DFT results

According to TASK on r2SCAN geometries, ZnSe:Sb (F-43m, N_Sb = 6.9×10²⁰ cm⁻³, 3.12% of Se sites) (periodic dopant array, charge state q = 0, cell fixed to the undoped r2SCAN lattice, local symmetry -43m, no SOC) (remark: not checked against measurements; another form is close in energy, and other methods may prefer it; its carriers are neither clearly free nor bound) has a CBM shift upon doping, with host-core alignment of 0.079 eV, a spectral weight P$_{Km}$(k) of the conduction band edge state of 97 %, an antimony character of the conduction band edge of 1.1 % and a difference in conduction band edge energy between spin channels (minority minus majority) of 0.009 eV. At the TASK on r2SCAN geometries level, InP:Sn (F-43m, N_Sn = 6.1×10²⁰ cm⁻³, 3.12% of P sites) (non-SOC calculation, ordered array of charge-neutral dopants, undoped r2SCAN+rVV10 cell parameters) (remark: not checked against measurements; its carriers are neither clearly free nor bound) shows a CBM shift upon doping, with host-core alignment of 0.055 eV, a spectral weight P$_{Km}$(k) of the conduction band edge state of 93 %, a tin character of the conduction band edge of 0.5 % and a difference in conduction band edge energy between spin channels (minority minus majority) of 0.011 eV.